Calculated properties

Task: estimate the GGA-PBEsol result for WIn₆O₁₂ (R3̄) (+2.4% biaxial strain parallel to (101̄0), zero out-of-plane strain).
Answer: directional harmonic mean hole mass ⟨1/mh*⟩⁻¹ 5.888 mₑ and average of the two in-plane principal stresses (tension taken as positive) 8.071 GPa

Task: estimate the r2SCAN meta-GGA result for Al₄CuNi (C2/m).
Answer: N(E) within ~0.2 eV of EF 0.392 states/eV per atom

Q: What does HSE06 hybrid DFT give for Sn2Ge3SSe4 (R3m) (+2.4% biaxial strain in the (10-10) plane, other dimensions held)?
A: The average nearest-neighbour interatomic distance is 2.686 Å, the d_min(Se–first shell) is 2.648 Å and the maximum distance from Se to its first-shell neighbors is 3.184 Å.

Q: What does GGA-PBEsol give for Au2InBi2 (P21/m) (+0.8% biaxial strain in the (100) plane)?
A: The maximum distance from Au to its first-shell neighbors is 3.308 Å and the strain component in the direction normal to (100) is -0.964 %.

Q: What does SG4 give for BiBa₂KO₅ (Immm) ((010) biaxial strain, ε = -1%)?
A: The volume is 18.4 Å^3/atom.

Task: estimate the HSE06 hybrid DFT result for double perovskite MoMgBa₂O₆.
Answer: photon energy at which the absorption coefficient reaches 10 μm⁻¹ 4.221 eV, optical reflectance for 589 nm light 14.04 %, 589 nm refractive index 2.198, 589 nm extinction coefficient 0.000, 193 nm refractive index 1.263 and 193 nm extinction coefficient 0.748

Q: What does GFN1-xTB (tight binding) give for MoS₂ (R3̄m) (remark: doubtful: it relaxed to a cell whose proportions differ from the given one's by over 8%)?
A: The bulk modulus is 36 GPa.
Measurements on MoS2 (P63/mmc) find a bulk modulus of 53.4 GPa.

Q: What does HSEsol give for Mo₉TiZr₂ (Immm)?
A: The calculated band gap Eg is 0.00 eV.